[GGA-PBEsol] CaNi2Si2 (I4/mmm): enthalpy of formation = -0.70 eV per atom
[GGA-PBE] Ca2BeWN4 (I-4): enthalpy of formation = -0.90 eV per atom
[r2SCAN+rVV10] GaLiGeS4 (#82): enthalpy of formation = -0.85 eV per atom
[GGA-PBEsol] Pt3Li3H2 (#65): enthalpy of formation = -0.46 eV per atom
[r2SCAN meta-GGA] Tl2OHCl (#11): enthalpy of formation = -0.98 eV per atom
[r2SCAN meta-GGA] BeHf (#63): enthalpy of formation = -0.10 eV per atom
[r2SCAN meta-GGA] NiAs-type VP (P63/mmc), no spin: enthalpy of formation = -0.89 eV per atom [observed: VP (P63/mmc): formation enthalpy = -255.2 kJ/mol (298 K, relative to red phosphorus)]
[r2SCAN meta-GGA] Cu3LaSbS2 (#40): enthalpy of formation = -0.73 eV per atom
[r2SCAN meta-GGA] Y2Pa2CH3 (P3m1): enthalpy of formation = -0.47 eV per atom
[r2SCAN+rVV10] germanium dichloride (GeCl2) (#62): enthalpy of formation = -0.88 eV per atom
[r2SCAN meta-GGA] BaMoN2 (P4/nmm): enthalpy of formation = -0.67 eV per atom
[r2SCAN meta-GGA] LaLiGe2 (#62): enthalpy of formation = -0.78 eV per atom
[r2SCAN meta-GGA] Ba4Ge (#221): enthalpy of formation = -0.24 eV per atom
[r2SCAN meta-GGA] Lu2B (#164): enthalpy of formation = -0.32 eV per atom
[r2SCAN meta-GGA] In3AuBa (#107): enthalpy of formation = -0.61 eV per atom
[r2SCAN+rVV10] Ta4Zn3Mg5O18 (#143): enthalpy of formation = -2.85 eV per atom
[r2SCAN+rVV10] TlICl (#139): enthalpy of formation = -0.80 eV per atom
[r2SCAN meta-GGA] spinel cadmium orthosilicate: enthalpy of formation = -1.95 eV per atom
[HSE06 hybrid DFT] Ag2PdO2 (Immm): enthalpy of formation = -0.21 eV per atom
[r2SCAN meta-GGA] VNbK2O6 (#44): enthalpy of formation = -2.59 eV per atom
[r2SCAN meta-GGA] CsSrBi6 (R-3m): enthalpy of formation = -0.30 eV per atom
[r2SCAN meta-GGA] CsY(SO3)2 (Pa-3): enthalpy of formation = -2.18 eV per atom
[r2SCAN+rVV10] Ba2TeI2 (R-3m): enthalpy of formation = -2.04 eV per atom
[r2SCAN+rVV10] Ga3In2Se3 (#147): enthalpy of formation = -0.46 eV per atom